First-principles data

compound & case & theory & remark & result \\
\hline
the (21-32) twin boundary in hcp Ru & - & LAK + Landauer transport & the same calculation in r2SCAN missed its lab check & specific resistance 0.754 fΩ m²; mean electron reflectance 54.7 %; ballistic Landauer conductance per unit area 0.7258 ×10¹⁵ S/m² \\
Σ37 (743)[-111] symmetric tilt grain boundary in CsCl-type NiAl & - & PBEsol + Landauer transport & the same calculation in r2SCAN missed its lab check on pure metals' clean boundaries; a lower structure may exist; may depend on the cell's size & specific resistance 0.414 fΩ m²; mean electron reflectance 30.3 %; ballistic Landauer conductance per unit area 0.7327 ×10¹⁵ S/m² \\
Σ57 (227)[1-10] symmetric tilt grain boundary in CsCl-type RuAl & - & LAK + Landauer transport & the same calculation in r2SCAN missed its lab check on pure metals' clean boundaries & specific resistance 0.963 fΩ m²; mean electron reflectance 56.0 %; ballistic Landauer conductance per unit area 0.5809 ×10¹⁵ S/m² \\
Ir2Si-terminated MnP-type IrSi(101) / 4 atomic planes of hcp Ru(0001) / Ir2Si-terminated MnP-type IrSi(101) junction & bottom layer first, surface-cell ratio 3:12:3, strain ≤ 2.8%, close-packed directions parallel, both leads aligned & PBEsol + Landauer transport & the same calculation in r2SCAN missed its lab check on sharp joins of pure metals; an idealized interface; may not be converged; a lower structure may exist & specific resistance 7.73 fΩ m²; mean electron reflectance 64.0 %; ballistic Landauer conductance per unit area 0.08279 ×10¹⁵ S/m² \\
the (1 0 11)[010] symmetric tilt grain boundary in C11b MoSi2 & - & LAK + Landauer transport & the same calculation in r2SCAN missed its lab check on pure metals' clean boundaries; sensitive to the cell, as the crystal has few channels & specific resistance 14.3 fΩ m²; mean electron reflectance 61.1 %; ballistic Landauer conductance per unit area 0.04289 ×10¹⁵ S/m² \\
bcc W(110) / 7 atomic planes of N-terminated rock-salt TiN(111) / fcc Cu(111) junction & bottom-to-top order, 10:9:12 commensurate interface supercell (surface cells per layer), max. strain 2.2%, layer-to-layer twist of close-packed rows 0°, then 29° & PBEsol + spin-orbit coupling + Landauer transport & the same calculation in r2SCAN missed its lab check on sharp joins of pure metals; an idealized interface & specific resistance 9.63 fΩ m²; average electron reflection coefficient, incident from the bottom W 88.1 %; R̄ (incident from top Cu) 91.6 %; ballistic Landauer conductance per unit area 0.09332 ×10¹⁵ S/m² \\
Σ33 (118)[1-10] symmetric tilt grain boundary in bcc W & - & r2SCAN + Landauer transport & this method missed its lab check; may not be converged & specific resistance 1.00 fΩ m²; mean electron reflectance 46.9 %; ballistic Landauer conductance per unit area 0.4684 ×10¹⁵ S/m² \\
the Σ3 (112)[1-10] symmetric tilt grain boundary in fluorite NiSi2 & - & r2SCAN + Landauer transport & this method missed its lab check on pure metals' clean boundaries & specific resistance 2.03 fΩ m²; mean electron reflectance 53.1 %; ballistic Landauer conductance per unit area 0.2615 ×10¹⁵ S/m² \\